Calculated properties

C9H9Br2CuN2 [#12] | r2SCAN+rVV10 | shear modulus: 6.6 GPa | E-modulus: 17.4 GPa | Poisson ratio: 0.32 | density ρ: 2.39 g/cc | bulk modulus (K): 15.8 GPa | universal anisotropy: 4.1